Ga2AlPSb2 [Imm2]; PET-OMAD-S (machine-learned potential); lowest optical phonon frequency at Γ (imaginary shown as negative) 51.47 cm-1; isotropic average of the lattice thermal conductivity tensor at room temperature 15.17 W/m-K; isotropic average of the lattice thermal conductivity tensor at room temperature in the absence of isotopic disorder 15.41 W/m-K
KLiSe [P4/nmm]; PBEsol; theoretical E_g (direct) 2.619 eV
Tl2HgSiSe4 [I-42m], -1.5% biaxial strain in the (100) plane; HSE06; theoretical E_g (direct) 1.417 eV; total energy per atom referenced to zero strain 2.291 meV atom⁻¹; mean in-plane normal stress in the tension-positive convention -0.882 GPa
Sr2PdAgN [P4/mmm]; PET-OMAD-S (machine-learned potential); elastic stiffness constant C44 21.90 GPa; Poisson's ratio ν_H in the Hill approximation 0.280; v_L (polycrystal) 4.164 km/s; polycrystalline shear wave velocity 2.301 km/s; Debye temperature derived from elastic moduli 273.4 K